## WCoSi in Cmcm, no. 63
r²SCAN results
bulk modulus: 305 GPa

## TaNbN in P31m, no. 157
r²SCAN results
bulk modulus: 286 GPa

## EuYON in P4/nmm, no. 129
r²SCAN results
bulk modulus: 131 GPa

## KTlBr2 in Amm2, no. 38
r2SCAN+rVV10 results
bulk modulus: 20 GPa

## Be3SiB2 in I-42d, no. 122
r²SCAN results
bulk modulus: 163 GPa

## Nd2MgSiO6 in Fm-3m, no. 225, non-spin-polarized
GGA-PBE results
bulk modulus: 183 GPa

## WFeSi in Pnma
r²SCAN results
bulk modulus: 231 GPa

## Cs5Cd2Tl11 in Amm2
r²SCAN results
bulk modulus: 13 GPa

## Sc2FeSi2 in C2/m, no spin
r²SCAN results
bulk modulus: 127 GPa

## Zr3Be2C4 in R-3m, no. 166
r²SCAN results
bulk modulus: 223 GPa

## Cs2Mn3Cl8 in C2/m
r2SCAN+U+rVV10 results
bulk modulus: 22 GPa

## DyAu4In in F-43m
GGA-PBE results
bulk modulus: 107 GPa

## beryllium diboride (BeB2) in F-43m, no. 216
GGA-PBE results
bulk modulus: 218 GPa
experiment: BeB2 (phase not stated): bulk modulus 163 GPa (ceramic, contains small amount of Be2B, density 2.25 g/cm3)

## half-Heusler TiIrSn, non-spin-polarized
r²SCAN results
bulk modulus: 160 GPa

## Zn4(ClO4)(NO3)7 in P3
r2SCAN+rVV10 results
bulk modulus: 16 GPa

## Na3TlAg2O6 in C2/m, no. 12
r2SCAN+rVV10 results
bulk modulus: 78 GPa